Computed values

crystal & system & functional & remark & dTS(Ga–O), reacting atoms [Å] & dTS(Cl–Al), reacting atoms [Å] & dTS(Ga–Cl), reacting atoms [Å] & dTS(O–Al), reacting atoms [Å] \\
\hline
amorphous Al2O3 surface with an OH density of 7.2 nm⁻² & reaction GaCl3 → GaCl2* + Cl* at a full inhibitor layer of aniline (bound by aniline + OH* → C6H6N* + H2O; 4.5 per nm²), less one molecule per cell,, lateral cell area: 1.11 nm² & r2SCAN+rVV10 & one patch of a glass that a learned potential made; the slab has a lower form & 2.52 & 2.31 & 2.45 & 1.91 \\